Simulation summary

Q: What does DFT-r2SCAN give for CaYAl3O7 (P21)?
A: The V$_{zz}$(Ca) is -4.18 ×10²¹ V/m², the asymmetry parameter of the electric field gradient at Ca is 0.20, the abs(C$_{Q}$) for Ca is 4.12 MHz, the maximum calcium nuclear quadrupole resonance (NQR) frequency is 0.880 MHz, the V$_{zz}$(Y) is -10.1 ×10²¹ V/m² and the asymmetry parameter of the electric field gradient at Y is 0.16.

Task: estimate the r²SCAN+rVV10 result for ordered Rb$_{2}$Te$_{0.5}$Se$_{0.5}$ (P4/mmm, tetragonal).
Answer: V$_{zz}$(Rb) 0.89 ×10²¹ V/m², asymmetry parameter of the electric field gradient at Rb 0.92, abs(C$_{Q}$) for Rb 2.87 MHz, maximum rubidium nuclear quadrupole resonance (NQR) frequency 1.62 MHz, V$_{zz}$(Te) 2.04 ×10²¹ V/m² and asymmetry parameter of the electric field gradient at Te 0.00

Q: What does DFT-r2SCAN give for Ga$_{5}$Ir$_{6}$Ni (Immm, orthorhombic)?
A: The V$_{zz}$(Ni) is -4.82 ×10²¹ V/m², the asymmetry parameter of the electric field gradient at Ni is 0.93, the abs(C$_{Q}$) for Ni is 18.9 MHz and the maximum nickel nuclear quadrupole resonance (NQR) frequency is 10.7 MHz.

Q: What does DFT-r2SCAN give for BaSi$_{6}$ (Cmcm, orthorhombic)?
A: The V$_{zz}$(Ba) is 3.72 ×10²¹ V/m², the asymmetry parameter of the electric field gradient at Ba is 0.97, the abs(C$_{Q}$) for Ba is 21.2 MHz and the maximum barium nuclear quadrupole resonance (NQR) frequency is 12.1 MHz.

Q: What does DFT-r2SCAN give for Cu$_{2}$YGdO$_{2}$Te$_{2}$ (P4mm, tetragonal)?
A: The V$_{zz}$(Gd) is 15.4 ×10²¹ V/m², the asymmetry parameter of the electric field gradient at Gd is 0.00, the abs(C$_{Q}$) for Gd is 474 MHz, the maximum gadolinium nuclear quadrupole resonance (NQR) frequency is 237 MHz, the V$_{zz}$(Y) is 9.24 ×10²¹ V/m² and the asymmetry parameter of the electric field gradient at Y is 0.00.

Q: What does DFT-r2SCAN give for LiB$_{6}$C (Amm2, orthorhombic)?
A: The V$_{zz}$(Li) is -0.105 ×10²¹ V/m², the asymmetry parameter of the electric field gradient at Li is 0.82, the abs(C$_{Q}$) for Li is 0.101 MHz, the maximum lithium nuclear quadrupole resonance (NQR) frequency is 0.056 MHz, the V$_{zz}$(C) is 4.33 ×10²¹ V/m² and the asymmetry parameter of the electric field gradient at C is 0.10.

Q: What does DFT-r2SCAN give for SnGaPdBa (R3m, rhombohedral)?
A: The V$_{zz}$(Sn) is -3.33 ×10²¹ V/m² and the asymmetry parameter of the electric field gradient at Sn is 0.00.

Q: What does DFT-r2SCAN give for ZnCaOSe (P6$_{3}$mc, hexagonal)?
A: The V$_{zz}$(Ca) is 5.12 ×10²¹ V/m², the asymmetry parameter of the electric field gradient at Ca is 0.00, the abs(C$_{Q}$) for Ca is 5.05 MHz, the maximum calcium nuclear quadrupole resonance (NQR) frequency is 1.08 MHz, the V$_{zz}$(Zn) is -6.42 ×10²¹ V/m² and the asymmetry parameter of the electric field gradient at Zn is 0.00.

Task: estimate the r²SCAN+rVV10 result for ordered Cs$_{0.8}$Rb$_{0.2}$I (I4/mmm, tetragonal).
Answer: V$_{zz}$(Rb) -0.91 ×10²¹ V/m², asymmetry parameter of the electric field gradient at Rb 0.00, abs(C$_{Q}$) for Rb 2.93 MHz and maximum rubidium nuclear quadrupole resonance (NQR) frequency 1.46 MHz

Task: estimate the r²SCAN+rVV10 result for Sr2Y4Sb3N2 (I4/mmm).
Answer: V$_{zz}$(N) 1.30 ×10²¹ V/m², asymmetry parameter of the electric field gradient at N 0.00, abs(C$_{Q}$) for N 0.643 MHz and maximum nitrogen nuclear quadrupole resonance (NQR) frequency 0.482 MHz

Q: What does DFT-r2SCAN give for In$_{2}$RhNiLa (P4/nmm, tetragonal)?
A: The V$_{zz}$(La) is -2.16 ×10²¹ V/m², the asymmetry parameter of the electric field gradient at La is 0.00, the abs(C$_{Q}$) for La is 10.8 MHz, the maximum lanthanum nuclear quadrupole resonance (NQR) frequency is 2.31 MHz, the V$_{zz}$(Ni) is -0.86 ×10²¹ V/m² and the asymmetry parameter of the electric field gradient at Ni is 0.00.

Q: What does r²SCAN+rVV10 give for Cs$_{3}$HIBr (P2$_{1}$/m, monoclinic)?
A: The V$_{zz}$(H) is 0.01 ×10²¹ V/m², the asymmetry parameter of the electric field gradient at H is 0.76, the abs(C$_{Q}$) for H is 0.0007 MHz, the maximum hydrogen nuclear quadrupole resonance (NQR) frequency is 0.0007 MHz, the V$_{zz}$(I) is -1.48 ×10²¹ V/m² and the asymmetry parameter of the electric field gradient at I is 0.91.

Q: What does DFT-r2SCAN give for Sn$_{4}$RuLi (I4/mcm, tetragonal)?
A: The V$_{zz}$(Li) is -0.20 ×10²¹ V/m², the asymmetry parameter of the electric field gradient at Li is 0.00, the abs(C$_{Q}$) for Li is 0.190 MHz, the maximum lithium nuclear quadrupole resonance (NQR) frequency is 0.095 MHz, the V$_{zz}$(Ru) is 1.81 ×10²¹ V/m² and the asymmetry parameter of the electric field gradient at Ru is 0.00.

Task: estimate the r²SCAN+rVV10 result for Sr$_{6}$As$_{2}$PSe (P2$_{1}$/c, monoclinic).
Answer: V$_{zz}$(As) -5.28 ×10²¹ V/m², asymmetry parameter of the electric field gradient at As 0.76, abs(C$_{Q}$) for As 39.7 MHz, maximum arsenic nuclear quadrupole resonance (NQR) frequency 21.7 MHz, V$_{zz}$(P) 2.75 ×10²¹ V/m² and asymmetry parameter of the electric field gradient at P 0.79

Task: estimate the DFT-r2SCAN result for Al$_{2}$Ga$_{2}$Eu (I4/mmm, tetragonal).
Answer: V$_{zz}$(Eu) 3.85 ×10²¹ V/m², asymmetry parameter of the electric field gradient at Eu 0.00, abs(C$_{Q}$) for Eu 84.0 MHz, maximum europium nuclear quadrupole resonance (NQR) frequency 25.2 MHz, V$_{zz}$(Ga) 0.90 ×10²¹ V/m² and asymmetry parameter of the electric field gradient at Ga 0.00

Q: What does DFT-r2SCAN give for AgBa$_{3}$Te$_{2}$O$_{9}$ (P-3m1, trigonal)?
A: The V$_{zz}$(Ag) is -3.00 ×10²¹ V/m², the asymmetry parameter of the electric field gradient at Ag is 0.00, the V$_{zz}$(Te) is -3.06 ×10²¹ V/m² and the asymmetry parameter of the electric field gradient at Te is 0.00.